SrCu3(11-20) surface in R-3m, d_slab = 4.2 Å by vdW-DF-cx => density of states within about 0.2 eV of the Fermi energy 0.391 states/eV per atom
BaPtIn2(001) surface in Cmcm, d_slab = 12.0 Å by PBEsol => density of states within about 0.2 eV of the Fermi energy 0.583 states/eV per atom
HfTe in P-6m2, (11-20) surface, 9.2 Å film by LDA => density of states within about 0.2 eV of the Fermi energy 0.629 states/eV per atom
Ti2Pd2Ag(100) surface in P4/mbm, d_slab = 7.4 Å by r2SCAN+D3(BJ)-ATM => density of states within about 0.2 eV of the Fermi energy 1.238 states/eV per atom
YGa6(101) surface in P4/nbm, d_slab = 11.6 Å by mBEEF (remark: doubtful) => density of states within about 0.2 eV of the Fermi energy 0.296 states/eV per atom
Mg4PdAl(100) surface in I422, d_slab = 6.7 Å by LDA (remark: doubtful) => density of states within about 0.2 eV of the Fermi energy 0.429 states/eV per atom
Pt10GeSi4(100) surface in C2/m, d_slab = 10.2 Å by r2SCAN+SOC => density of states within about 0.2 eV of the Fermi energy 0.348 states/eV per atom
Ti2Pt3Zn2(0001) surface in R-3m, d_slab = 13.2 Å by optB88-vdW => density of states within about 0.2 eV of the Fermi energy 0.490 states/eV per atom
Co3Pt4Ni2, (100) thin film, approximately 8 Å thick, indexed in the ordered unit cell, with Cu on the outermost Pt sites by r2SCAN => density of states within about 0.2 eV of the Fermi energy 0.748 states/eV per atom, spin polarisation in the vicinity of the Fermi level -51.81 %, maximum site-projected spin moment 2.182 Bohr magnetons
GaGe2Bi(110) surface in I-42d, d_slab = 10.6 Å by r2SCAN+SOC => density of states within about 0.2 eV of the Fermi energy 0.189 states/eV per atom
LaO3(100) surface in Cmcm, d_slab = 10.1 Å by r2SCAN+D3(BJ)-ATM => density of states within about 0.2 eV of the Fermi energy 0.186 states/eV per atom
Ti2Sn(001) surface in I4/mmm, d_slab = 18.0 Å by r2SCAN+SOC => density of states within about 0.2 eV of the Fermi energy 1.388 states/eV per atom
BaMg5Pt2(010) surface in Immm, d_slab = 12.2 Å by PBEsol => density of states within about 0.2 eV of the Fermi energy 0.555 states/eV per atom
BaY3Ru in P63/mmc, (10-10) surface, 20.2 Å film by PBEsol => density of states within about 0.2 eV of the Fermi energy 1.092 states/eV per atom
HfPdCu in P4/mmm by HSE06 => density of states within about 0.2 eV of the Fermi energy 0.316 states/eV per atom
WCr3, (110) film, about 8 Å thick by LDA => density of states within about 0.2 eV of the Fermi energy 1.042 states/eV per atom
Pd5Te(010) surface in C2/m, d_slab = 7.9 Å by PBEsol => density of states within about 0.2 eV of the Fermi energy 0.720 states/eV per atom
Ni5Ga2Si(100) surface in I4/mmm, d_slab = 9.1 Å by HSE06 => density of states within about 0.2 eV of the Fermi energy 0.419 states/eV per atom
Sr3Al2Si2(010) surface in Immm, d_slab = 9.5 Å by HSEsol => density of states within about 0.2 eV of the Fermi energy 0.395 states/eV per atom
ZrPd2Sb(10-10) surface in P63/mmc, d_slab = 11.5 Å by BEEF-vdW => density of states within about 0.2 eV of the Fermi energy 0.459 states/eV per atom
Ag4SnSe5, (001) film, about 8 Å thick, with Zr for the outermost Sn by PBEsol (remark: doubtful) => density of states within about 0.2 eV of the Fermi energy 0.538 states/eV per atom
Pt in I4/mmm, (110) surface, 16.6 Å film by r2SCAN+SOC => density of states within about 0.2 eV of the Fermi energy 1.145 states/eV per atom
TaCrN(10-10) surface in P31m, d_slab = 8.7 Å by HSE06 => density of states within about 0.2 eV of the Fermi energy 0.230 states/eV per atom, spin polarisation in the vicinity of the Fermi level 31.30 %, maximum site-projected spin moment 2.789 Bohr magnetons
HfPtSi2 in Pmn21, (010) surface, 17.1 Å film by LDA (remark: doubtful) => density of states within about 0.2 eV of the Fermi energy 0.406 states/eV per atom
Mn2FeCo, (11-20) film, about 7 Å thick, with Ni for the outermost Mn by r2SCAN => density of states within about 0.2 eV of the Fermi energy 0.910 states/eV per atom, spin polarisation in the vicinity of the Fermi level -21.05 %, maximum site-projected spin moment 3.751 Bohr magnetons
EuIn4, (110) thin film, approximately 9 Å thick, with Mg on the outermost In sites by PBEsol (remark: doubtful) => density of states within about 0.2 eV of the Fermi energy 0.727 states/eV per atom
MgLa3Al(001) surface in Cmcm, d_slab = 8.2 Å by HSE12 => density of states within about 0.2 eV of the Fermi energy 0.723 states/eV per atom
Ta3WC3 in R3m, (11-20) surface, 6.1 Å film by r2SCAN => density of states within about 0.2 eV of the Fermi energy 0.616 states/eV per atom
BaAg2GaGe(100) surface in P4/nmm, d_slab = 9.1 Å by PBEsol+D3(BJ) => density of states within about 0.2 eV of the Fermi energy 0.631 states/eV per atom
MgYSc(001) surface in P4/nmm, d_slab = 13.8 Å by PBEsol => density of states within about 0.2 eV of the Fermi energy 2.036 states/eV per atom
CrRu2Zn(110) surface in P4/mmm, d_slab = 6.1 Å by PBEsol => density of states within about 0.2 eV of the Fermi energy 1.021 states/eV per atom
Ba2MgSn6 in P-3m1 by HSE06 (remark: doubtful) => density of states within about 0.2 eV of the Fermi energy 0.389 states/eV per atom